Calculated properties

Calculations on the process WF4(NH2)(g) + e⁻ → WF3(NH2)(g) + F⁺(g) + 2e⁻ with PBE0-D3(BJ)//ωB97X-D3(BJ) (remark: not checked against measurements) yield a thermodynamic threshold energy at 0 K of 22.79 eV.
With r²SCAN-D4//ωB97X-D3(BJ), we obtain for the gas-phase ion-pair formation e⁻ + AlH2(OSiH3) → AlH(OSiH3)⁺ + H⁻ + e⁻ (remark: not checked against measurements) a thermodynamic threshold energy at 0 K of 9.89 eV.
Calculations on the reaction Si2H6(g) → SiH3* + SiH3* (dissociative adsorption; SiH3 goes to the Si atom and SiH3 to the C atom) at the two atoms of one dimer (bare Si and bare C) on 2×1-reconstructed Si(001), otherwise H-terminated (2.36 nm² cell) with transition-state theory on rev-vdW-DF2//r²SCAN+rVV10 (remark: r2SCAN+rVV10 missed its lab check on barriers) yield a log10 r (r in s⁻¹ per free site), from the gas phase at 1 Torr and 400 °C of 1.0, a log10 r (r in s⁻¹ per free site), from the gas phase at 1 Torr and 600 °C of 1.1, a log10 r (r in s⁻¹ per free site), from the gas phase at 1 Torr and 800 °C of 1.3, a log10 r (r in s⁻¹ per free site), from the gas phase at 1 Torr and 1000 °C of 1.4, a log k (base 10, s⁻¹) referenced to the adsorbed state, T = 400 °C of 8.4 and a log k (base 10, s⁻¹) referenced to the adsorbed state, T = 600 °C of 9.1.
Calculations on the gas-phase dissociative electron attachment e⁻ + SiH2MeCl → SiH2Me⁻ + Cl with ωB97M-V//ωB97X-D3(BJ) (remark: not checked against measurements) yield a thermodynamic threshold energy at 0 K of 3.70 eV.
With PBEsol on r²SCAN geometries, we obtain for La on Ta's site at the coherent twin boundary on (112) in Ta (space group Im-3m) (after sliding sideways from the ideal structure) (remark: not checked against measurements) a ΔE_seg (site adjacent to the fault plane, nearest position, negative = segregation favored) of -0.100 eV and a segregation energy at the lowest-energy site near the fault (negative = bound) of -0.101 eV.
With DFT-PBEsol, we obtain for Sc-doped rutile TiO2 with 4 Sc replacing Ti and 2 O vacancies per 8 formula units (lowest arrangement found, stress-free, space group P1, the ideal rutile cell's axes a ≤ b) (remark: not checked against measurements; the rutile cell is probably only metastable) a mean Sc Born charge Z* parallel to a of 3.53 e, an average Sc Born charge Z* parallel to b of 4.11 e, a Born effective charge along c averaged over all Sc ions of 4.34 e, a mean Ti Born charge Z* parallel to a of 4.84 e, an average Ti Born charge Z* parallel to b of 5.25 e and a Born effective charge along c averaged over all Ti ions of 5.15 e.
Calculations on the reaction O-H* + Si(nPr)Cl3 → O-SiCl3* + C3H8 (first ligand exchange) on α-cristobalite SiO2(101) with 4.9 single Si-OH groups per nm² (1.63 nm² cell) with transition-state theory on r²SCAN+rVV10 (remark: this method missed its lab check on barriers) yield a log k (base 10, s⁻¹) referenced to the adsorbed state, T = 300 °C of -4.4 and a log k (base 10, s⁻¹) referenced to the adsorbed state, T = 400 °C of -2.1.
With B2GP-PLYP-D3(BJ)//ωB97X-D3(BJ), we obtain for gaseous SiCl2(OMe2) (name: dichloro(dimethyl ether)silicon) (remark: not checked against measurements) an IP_vert of 8.50 eV, an adiabatic ionization energy of 7.56 eV, an adiabatic electron affinity (optimised anion fragmented but still loosely held together) of 0.73 eV and a VDE of the anion (dissociated into weakly bound fragments) of 1.59 eV.
Calculations on a Zn atom (bonded to 4 O; 3.95 Å from the defect) at an O vacancy holding two H (charge +2; as one H on metal and a hydroxyl; the missing O was bonded to 3 In and 1 Ga; nearest metals Ga at 1.8 Å, In at 2.3 Å, In at 2.3 Å, In at 2.3 Å and In at 3.5 Å) in amorphous In-Ga-Zn oxide (In:Ga:Zn = 5:1:3) with DFT-r2SCAN (remark: such values missed their lab check; a learned potential made the glass) yield an electric quadrupole interaction constant C_Q(⁶⁷Zn) of 22.8 MHz and an asymmetry parameter of the nuclear quadrupole interaction of 0.37.
Calculations on Sb on Si's site next to a vacancy of Si in diamond cubic Si (space group Fd-3m) (charge -2, spin 1/2, about D3d symmetry, nucleus: Si with 3 Si at 2.34 to 2.39 Å and 1 Sb at 2.82 Å, with the most spin, mean of 6 alike) with DFT-HSE06 (remark: probably depends on the cell's size; sensitive to the k-mesh; rough, as it's sensitive to the k-mesh; the isotropic part lacks core polarization) yield an isotropic part of the ²⁹Si hyperfine tensor of -49.1 MHz and an axial spin-dipolar term b of the ²⁹Si A-tensor (A∥ = a_iso + 2b) of -6.57 MHz.
With DD-r²SCAN, we obtain for a Ga-site vacancy in InGaZnO4 (space group No. 10) (with its cations ordered, in its lowest form at each charge) (remark: a doubtful state; the supercell may bias an open shell's anisotropy; not checked against measurements) a lowest principal value of the force dipole tensor at defect charge q = 0 (positive when it dilates the crystal) of 1.8 eV, an intermediate eigenvalue of the elastic dipole tensor in charge state 0 (positive for lattice expansion) of 9.2 eV and a largest eigenvalue of the defect force-dipole tensor at charge 0 (positive when the defect expands the lattice) of 9.9 eV.
Calculations on RuF3/Al-terminated RuAl(100) with an F precoverage of 11.2 nm⁻² (1.07 nm² cell) with rev-vdW-DF2 (remark: this method missed its lab check on clean surfaces; the surface itself rearranges; the layer rearranges into a higher form than its reference, and a lower one may exist; an adsorbed state may be short-lived) yield a change in E_ads with respect to the pristine surface (positive = less strongly bound) of 2.79 eV.